DFT results

DFT (r2SCAN) run on Ta3BeN (space group Cmcm), wavelength: 633, thickness: 10 finished: minimum plasma frequency over polarization directions = 2.87 eV, optical reflectance for 633 nm light = 53 %, −Re(ε)/Im(ε) at a wavelength of 633 nm = 0.00, lightness in CIE L*a*b* colour space = 76, red–green coordinate a* = 1, yellowness (b*) = 4
DFT (r2SCAN) run on Sc3CoC4H (space group Immm), wavelength: 633, thickness: 10 finished: minimum plasma frequency over polarization directions = 1.32 eV, optical reflectance for 633 nm light = 49 %, −Re(ε)/Im(ε) at a wavelength of 633 nm = 0.09, lightness in CIE L*a*b* colour space = 71, red–green coordinate a* = 6, yellowness (b*) = 3